Calculated properties

Sr₂Sb₂S₅ (P2₁/c) / r2SCAN+rVV10 shifted to the HSE06 gap / refractive index at long wavelengths: 2.48 / electronic permittivity: 6.15 / refractive index at 589 nm: 2.72 / birefringence at long wavelengths: 0.168 / birefringence at 589 nm: 0.245 / onset of direct absorption at 1 per μm: 2.64 eV
Cu₂SeS (I4̄2d) / r2SCAN meta-GGA / wavelength (dip in reflectance): 490 nm / reflectance (dip in reflectance): 7 %
Sc-Rh-Ag compound Sc₂RhAg (P4/mmm) / r2SCAN meta-GGA / field gradient Vzz (Ag): 0.60 ×10²¹ V/m² / field gradient's asymmetry (Ag): 0.00
Pd₅AuSi (palladium gold silicide) (P4/mmm) / r2SCAN meta-GGA / elastic constant (C11): 229 GPa / elastic constant (C12): 165 GPa / elastic constant (C13): 134 GPa / elastic constant (C33): 243 GPa / elastic constant (C44): 52.0 GPa / elastic constant (C66): 93.4 GPa
Cr-Ag-Au compound CrAgAu₆ (P4/mmm) / r2SCAN meta-GGA / interband ε2 (0.5 eV): 126 / interband ε2 (0.75 eV): 78 / interband ε2 (1 eV): 37 / interband ε2 (1.25 eV): 23 / interband ε2 (1.5 eV): 17 / interband ε2 (2 eV): 9.4
Ta7Mo5 (Cmmm) / r2SCAN meta-GGA / nearest neighbours (Ta–Mo): 2.76 Å / nearest neighbours (Mo–Mo): 2.77 Å / nearest neighbours (Ta–Ta): 2.84 Å
Sr3Zn2In4 (C2/m) / r2SCAN meta-GGA / width of hyperbolic range: 0.00 eV / mean interband ε2 from 800 to 2500 nm: 30
Cs3UCl6 (P21/c) / r2SCAN+U / bulk over shear modulus: 3.27 / longitudinal sound speed: 2.34 km/s / transverse sound speed: 1.09 km/s / mean sound speed: 1.23 km/s / Debye temperature: 106 K / minimum lattice thermal conductivity: 0.21 W/(m K)
La-Rh-Bi compound La₄Rh₃Bi₈ (P4̄m2) / r2SCAN+rVV10 / plasma frequency: 3.32 eV / rms Fermi velocity: 4.08 ×10⁵ m/s / resistivity times mean free path: 20.8 ×10⁻¹⁶ Ω m² / lowest plasma frequency: 1.22 eV / highest plasma frequency: 3.98 eV / resistivity times mean free path along best axis: 14.8 ×10⁻¹⁶ Ω m²
SrGaF₅ (strontium gallium fluoride) (P2₁2₁2₁) / r2SCAN meta-GGA / mean Bader basin volume (Sr): 16.8 Å³ / mean Bader basin volume (Ga): 6.4 Å³ / mean Bader basin volume (F): 13.7 Å³
K₂UI₅ (potassium uranium iodide) (Pnma) / r2SCAN+U / other spins edge below the valence band top: 1.17 eV / other spins edge above the conduction band bottom: 0.64 eV
C₁₀H₁₄B₂CdCl₄N₂O₄ (P1̄) / r2SCAN+rVV10 shifted to the HSE06 gap / onset of direct absorption at 1 per μm: 3.94 eV / calculated onset above band gap: 0.36 eV / onset of direct absorption at 10 per μm: 4.21 eV / direct absorption at 589 nm: 0.00 per μm / efficiency of an ideal solar cell 0.5 μm thick by direct absorption: 0.2 %